DFT results

monoclinic HfO2 (space group P21/c), Sr on Hf's site next to interstitial H, net spin 1 μB at charge -2 and 0 μB at charge -3; DD-r2SCAN (remark: one charge is never the lowest (negative U); the pair isn't bound at some charges; one vibration describes it poorly; such barriers missed their lab check, and real ones can be far lower); classical capture barrier from the configuration-coordinate curves (electron capture at charge -2) 0.16 eV; Marcus capture barrier (electron capture at charge -2) 0.20 eV
quartz (SiO2) (space group P3221, #154), H interstitial, in its lowest form at each charge; HSE06 (remark: not checked against measurements); transition level above the valence band top at a hydrostatic volume change of -1.5% (+1/-1) 5.094 eV; transition level above the valence band top at a hydrostatic volume change of +1.5% (+1/-1) 5.027 eV; transition level above the valence band top at -2% biaxial strain in the (001) plane (+1/-1) 5.138 eV; transition level above the valence band top at -1% strain under uniaxial stress along [100] in the most favourable orientation (+1/-1) 5.073 eV; transition level above the valence band top at +1% strain under uniaxial stress along [100] in the most favourable orientation (+1/-1) 5.012 eV
Ge(100)-(2×1), with one OH and one H on each dimer, and every OH on the same side of the row, Mo atom (in ClMoO2; bonded to 2 O and Cl, and to 2 O of the surface) of the adsorbed product of the step O-H* + MoO2Cl2 → O-MoO2Cl* + HCl, coverage 0.78 per nm²; r2SCAN+rVV10 (remark: the product may have lower forms); shortest bond length Mo-O 1.69 Å; longest bond length Mo-O 1.70 Å; bond length Mo-Cl 2.30 Å; shortest bond length Mo-O (to the surface) 1.85 Å; longest bond length Mo-O (to the surface) 2.58 Å; height above the adsorbate-free surface's top heavy atom 0.7 Å
BaTiO3 crystallized in a perovskite lattice, (001) film clamped to the lattice of SrVO3, space group P4mm; PBEsol (remark: not checked against measurements); lowest zone-center optical phonon (20-atom cell, no LO-TO splitting) 94 cm-1; highest zone-center optical phonon (20-atom cell, no LO-TO splitting) 822 cm-1
gaseous Ni(OAc), name: (acetato)nickel; binary-encounter-Bethe (BEB) theory on Hartree-Fock orbitals with an ωB97M-V threshold (remark: not checked against measurements; Hartree-Fock's electronic state may differ from DFT's); peak total electron-impact ionization cross section 10.3 Å²; electron energy at the peak of the ionization cross section 103 eV
a Si dangling bond (backed by two Si and one O) near the interface of SiO2 on Si(001) under 1.5% biaxial compression, 0.8 Å into the Si from interface 2; HISS (remark: one site in one model; one charge is only metastable; the same calculation in HSE06 failed its lab check); transition level above valence band of Si (0/-1) 1.58 eV
Si (space group Fd-3m, #227), periodically ordered alloy containing 1 In_Si per 16 Si lattice sites, neutral Si15In cell of symmetry F-43m, in shear on (111) along [11-2], other stresses relaxed; PBEsol; true shear stress (at 21% shear strain) 4.94 GPa; true shear stress (at 24.5% shear strain) 5.22 GPa; true shear stress (at 28% shear strain) 5.36 GPa; true shear stress (at 29.8% shear strain) 5.28 GPa; true shear stress (at 31.5% shear strain) 5.09 GPa
wurtzite-type Al0.75Sc0.25N with yttrium substituted on 16.7% of the cation sites, (0001) film at +3% biaxial strain, one quasi-random Al28Sc12Y8N48 cell; LDA (remark: the same calculation in r2SCAN+rVV10 missed its lab check); electromechanical coupling kt² 43.4 %
the aqueous conversion of [Pb(HO2)(H2O2)(OH)(H2O)] (seesaw, singlet, ligand bound by 1 O and 1 OH, protonated at O ×2 and coordinated O) to [Pb(HO2)2(H2O)2] (seesaw, singlet, ligand bound by 2 O, protonated at O ×2), balanced by liquid water; ligand, in any protonation state: peroxide; ωB97M-V/SMD//B3LYP-D4 with 12 explicit outer waters and a learned potential's vibrations (remark: not checked against measurements; unsure by about 10 kJ/mol); standard Gibbs energy change at 25 °C 4.0 kJ/mol
step TiHBr3* + H* → TiBr3* + H2* on Al3Ti(110) with Al termination; harmonic transition-state theory on RPBE//rev-vdW-DF2 (remark: the saddle is only one stage's, and another may be higher; DFT didn't follow the whole path); log10 of the forward rate constant in s⁻¹ (200 °C, per site at unit coverages) 5.2; log10 of the forward rate constant in s⁻¹ (300 °C, per site at unit coverages) 6.7; log10 of the forward rate constant in s⁻¹ (400 °C, per site at unit coverages) 7.7
interstitial O2 molecule in a-InGaO with In:Ga = 3:1, at a site beside a void where it rests at charge 0 as a triplet O2 molecule, with O bonded to no metal, and O bonded to no metal, Fermi level at the conduction band minimum, against O2 gas; DD-PBE0 (remark: a learned potential made the glass; not checked against measurements, and a related check on crystals missed; without dispersion; one site in one model); formation energy (charge 0) 1.24 eV; formation energy (charge -1) 0.29 eV; formation energy (charge -2) -0.13 eV
Cu-doped Σ5 (001) twist grain boundary in bcc Mo, one solute atom per 0.99 nm²; PBEsol (remark: the same calculation in r2SCAN missed its lab check); segregation energy from a substitutional site in bulk Mo (negative if bound) (most stable site) -0.80 eV